Calculated properties

[r²SCAN+rVV10 on r²SCAN geometries] Al [Fm-3m], cleavage through a sheet of Zr on Al sites in the (111) plane, 3.63 Zr per nm² or 1 per 4 primitive cells of the plane, neutral cell, cut between atomic planes 2.30 Å apart (remark: not checked against measurements): relaxed work of separation (both faces together) = 2.33 J/m²
[RPBE on rescaled r²SCAN geometries] Cu [Fm-3m], cleavage through a sheet of Rh on Cu sites in the (111) plane, 4.52 Rh per nm² or 1 per 4 primitive cells of the plane, neutral cell, cut between atomic planes 2.06 Å apart (remark: not checked against measurements): relaxed work of separation (both faces together) = 2.38 J/m²
[r²SCAN+rVV10 on rescaled PBEsol geometries] cobalt (Co) [P6₃/mmc], cleavage along a (0001) plane decorated with H interstitials, 1 H per 3 primitive in-plane unit cells (planar density 6.37 × 10¹⁴ cm⁻²), electrically neutral cell, fracture plane between layers initially 1.98 Å apart (remark: not checked against measurements): relaxed work of separation (both faces together) = 4.34 J/m²
[r2SCAN meta-GGA] Ru [Fm-3m], cleavage on the (111) plane, cut between atomic planes 2.19 Å apart (remark: not checked against measurements): relaxed work of separation (both faces together, in the 1×1 cell) = 5.13 J/m², rigid work of separation (both faces together, unrelaxed) = 5.35 J/m², peak traction (in rigid separation) = 38.6 GPa, opening at the peak traction = 0.51 Å, rigid work of separation per broken bond = 0.69 eV